{"formula": "(2×1)-O/W(110) with 1/2 ML of O at 3-fold sites", "case": "reaction HfCl4 → HfCl3* + Cl* at a full inhibitor layer of aniline (bound by aniline → C6H6N* + ½ H2; 3.5 per nm²), 1.70 nm² surface unit cell", "xc": "r2SCAN+rVV10", "Bader charge on the reacting W atom in the transition state [e]": 0.38, "Bader charge on the reacting O atom in the transition state [e]": -1.29, "Bader charge on the reacting Hf atom in the transition state [e]": 2.44, "Bader charge on the reacting Cl atom in the transition state [e]": -0.62}